Simulation summary

According to PET-OMat-S (machine-learned potential), ordered InP0.25As0.75 [No. 8] has a formation energy of -0.23 eV per atom. According to PBE+D3(BJ), beta-indium(II) selenide has a formation energy of -0.48 eV per atom. In the lab, InSe (phase not stated) shows a formation enthalpy of -118 kJ/mol (powder, 298.15 K, uncertainty 13 kJ/mol, auxiliary data not documented, oxygen combustion calorimetry).